Calculated properties

[PBEsol with the coupling to phonons] AlBaSi in P-6m2: linear specific heat coefficient = 6.48 mJ/(mol K²)
[PBEsol with the coupling to phonons] Ba2N in R-3m: linear specific heat coefficient = 9.90 mJ/(mol K²)